Calculated properties

| Formula | Symmetry | Case | Method | WF [eV] |
|---|---|---|---|---|
| Sc3GaN | Pm-3m | (111) face, terminated by Sc3Ga over N | r2SCAN meta-GGA | 3.9 |
| Sc2ZrN | Immm | (011) surface, ending in Zr over Sc | r2SCAN meta-GGA | 3.2 |